formula, symmetry, method, remark, ΔEf [eV per atom], experiment
V₂Mn₃Al, "Cmmm, orthorhombic", TM, doubtful: it includes the strain energy of another functional's geometry, -0.21, -
Ag2Hg4B2Se3S5, P1, HSE, -, -0.28, -
YPd₂Al₃, "P6/mmm, hexagonal", TPSS, -, -0.85, -
In3Ga, Pm-3m, LDA, -, 0.06, -
K₂LaAgI₆, "P3̄m1, trigonal", HSE, -, -1.45, -
ScCoFeGe₂, "I4̄m2, tetragonal", MACE-MPA-0 (machine-learned potential), -, -0.46, -
MoAlSi, "Fdd2, orthorhombic", optB88-vdW, -, -0.30, -
Ag₂ZnPbTe₄, "I4̄2m, tetragonal", SevenNet-l3i5 (machine-learned potential), -, -0.19, -
In₈SnPb, "C2/m, monoclinic", LDA, -, 0.02, -
Y₂CuGe, "Amm2, orthorhombic", r2SCAN-L, doubtful: it includes the strain energy of another functional's geometry, -0.63, -
ordered Mg₀.₅Zn₀.₅Se₀.₂₅Te₀.₇₅, "Cm, monoclinic", r²SCAN, -, -0.87, -
chalcopyrite cadmium silicon diarsenide, -, SCAN+rVV10, -, -0.15, formation enthalpy -74.5 kJ/mol
HgTlBiSnBr₄, "Cm, monoclinic", GGA-PBEsol, doubtful: it relaxed to a cell whose proportions differ from the given one's by over 8%, -0.61, -
ordered PbZn₂S₂.₅Se₀.₅, "R3m, rhombohedral", vdW-DF-cx, -, -0.64, -
LaYSe₃, "Fdd2, orthorhombic", r2SCAN+D3(BJ), -, -2.22, -
SrZnSO₅, "C2/c, monoclinic", r²SCAN, -, -1.59, -
NbRhCo₂, "P4/mmm, tetragonal", rSCAN, -, -0.18, -
TiTaAuC, R3m, RPA@r2SCAN, -, -0.57, -
ordered Al₁.₅Ga₀.₅NAs, "Amm2, orthorhombic", HSE, -, -0.52, -
Ta₂NiAl₃, "R3̄m, rhombohedral", LDA, -, -0.47, -
Hg₃Zn₃Se₅Te, "P3m1, trigonal", r2SCAN+rVV10, -, -0.44, -
ordered Mg₀.₄Cd₀.₆Se₀.₂Te₀.₈, "R3m, rhombohedral", PET-MAD-S 1.6 (machine-learned potential), -, -0.82, -
RbTlHgS₂, "P2/c, monoclinic", r2SCAN+rVV10, -, -0.68, -
Cu₂SnS₂Se, "Cmc2₁, orthorhombic", PET-OMat-S (machine-learned potential), -, -0.32, -
KAuSe, "Cmcm, orthorhombic", WC, doubtful: it includes the strain energy of another functional's geometry, -0.67, -
K2PtCl6-type Rb₂WCl₆, -, LDA, -, -1.58, "formation enthalpy -1429 kJ/mol (single crystal, 298 K)"
GaAsSe₄, "P4̄2c, tetragonal", r²SCAN, doubtful: it includes the strain energy of another functional's geometry, -0.29, -
La₂SeF₂Cl₂, "R3̄m, rhombohedral", rVV10, -, -3.17, -
AuInTe₂, "I4̄2d, tetragonal", PET-OMAD-S (machine-learned potential), -, -0.15, -
TiAlC, P4/nmm, HSE, doubtful: it includes the strain energy of another functional's geometry, -0.55, -
ordered SiTe₁.₅S₀.₅, "C2, monoclinic", LDA, -, -0.15, -
Pb₂SiC₃, "P3m1, trigonal", r²SCAN, -, 1.14, -